- Y$_{6}$InAl$_{5}$ [Immm]: DFT (r2SCAN) volume-normalized absorption cross section of a small nanosphere in water (400–700 nm) 12 μm²/μm³, volume-normalized absorption cross section of a small nanosphere in water (700–1350 nm) 2.8 μm²/μm³
- SnK₂RbSb₃ [Cm]: r²SCAN+rVV10 volume-normalized absorption cross section of a small nanosphere in water (400–700 nm) 8.6 μm²/μm³, volume-normalized absorption cross section of a small nanosphere in water (700–1350 nm) 1.5 μm²/μm³
- SnAs2Te4 [Cmcm]: r²SCAN+rVV10 volume-normalized absorption cross section of a small nanosphere in water (400–700 nm) 8.6 μm²/μm³, volume-normalized absorption cross section of a small nanosphere in water (700–1350 nm) 1.8 μm²/μm³
- CaGe$_{3}$ [I4/mmm]: DFT (r2SCAN) volume-normalized absorption cross section of a small nanosphere in water (400–700 nm) 13 μm²/μm³, volume-normalized absorption cross section of a small nanosphere in water (700–1350 nm) 3.0 μm²/μm³
- La3Mg2Pd4 [C2/m]: DFT (r2SCAN) volume-normalized absorption cross section of a small nanosphere in water (400–700 nm) 21 μm²/μm³, volume-normalized absorption cross section of a small nanosphere in water (700–1350 nm) 6.2 μm²/μm³
- Ni$_{3}$PtAl$_{4}$ [P4/mmm]: DFT (r2SCAN) volume-normalized absorption cross section of a small nanosphere in water (400–700 nm) 20 μm²/μm³, volume-normalized absorption cross section of a small nanosphere in water (700–1350 nm) 8.3 μm²/μm³
- Ba$_{6}$ZnIn$_{5}$ [Cmmm]: DFT (r2SCAN) volume-normalized absorption cross section of a small nanosphere in water (400–700 nm) 36 μm²/μm³, volume-normalized absorption cross section of a small nanosphere in water (700–1350 nm) 6.8 μm²/μm³
- La$_{2}$MgPd$_{3}$Al$_{4}$ [P$\bar{4}$m2]: DFT (r2SCAN) volume-normalized absorption cross section of a small nanosphere in water (400–700 nm) 27 μm²/μm³, volume-normalized absorption cross section of a small nanosphere in water (700–1350 nm) 5.7 μm²/μm³
- Zr5AuSb3 [P63/mcm]: DFT (r2SCAN) volume-normalized absorption cross section of a small nanosphere in water (400–700 nm) 16 μm²/μm³, volume-normalized absorption cross section of a small nanosphere in water (700–1350 nm) 5.3 μm²/μm³
- LaPt$_{2}$CuGa$_{2}$ [Cmmm]: DFT (r2SCAN) volume-normalized absorption cross section of a small nanosphere in water (400–700 nm) 23 μm²/μm³, volume-normalized absorption cross section of a small nanosphere in water (700–1350 nm) 6.0 μm²/μm³
- NiAu$_{2}$Sn$_{4}$ [R$\bar{3}$m]: DFT (r2SCAN) volume-normalized absorption cross section of a small nanosphere in water (400–700 nm) 11 μm²/μm³, volume-normalized absorption cross section of a small nanosphere in water (700–1350 nm) 3.5 μm²/μm³
- CuPd$_{5}$Se$_{8}$ [F$\bar{4}$3m]: DFT (r2SCAN) volume-normalized absorption cross section of a small nanosphere in water (400–700 nm) 20 μm²/μm³, volume-normalized absorption cross section of a small nanosphere in water (700–1350 nm) 4.5 μm²/μm³
- Y$_{10}$Ge$_{3}$As$_{3}$ [P$\bar{6}$2m]: DFT (r2SCAN) volume-normalized absorption cross section of a small nanosphere in water (400–700 nm) 15 μm²/μm³, volume-normalized absorption cross section of a small nanosphere in water (700–1350 nm) 6.4 μm²/μm³
- Ba$_{2}$Sc$_{2}$Sb$_{2}$P [I4/mmm]: r²SCAN+rVV10 volume-normalized absorption cross section of a small nanosphere in water (400–700 nm) 13 μm²/μm³, volume-normalized absorption cross section of a small nanosphere in water (700–1350 nm) 4.9 μm²/μm³
- SrMg2Si [P4/nmm]: DFT (r2SCAN) volume-normalized absorption cross section of a small nanosphere in water (400–700 nm) 13 μm²/μm³, volume-normalized absorption cross section of a small nanosphere in water (700–1350 nm) 6.8 μm²/μm³
- Cu₂SmGe₂ [I4/mmm]: DFT (r2SCAN) volume-normalized absorption cross section of a small nanosphere in water (400–700 nm) 16 μm²/μm³, volume-normalized absorption cross section of a small nanosphere in water (700–1350 nm) 5.8 μm²/μm³